Within DFT-LDA, ordered Au₂Sn₀.₅Si₀.₅Bi₂ (Pm) is found to have an average DOS within approximately ±0.2 eV of the Fermi level of 0.471 states/eV per atom.

ordered Cs₀.₅K₀.₅AuSe (Amm2) was studied in DSH, where its calculated bandgap equals 3.46 eV.

Ba3ZrAl2O9 (P-3m1) was studied in optB88-vdW, where its ΔHf equals -3.23 eV per atom.

Within r2SCAN meta-GGA, ordered Sc₀.₅Ga₀.₅N (R-3m) is found to have an average volume per atom of 10.4 Å³/atom.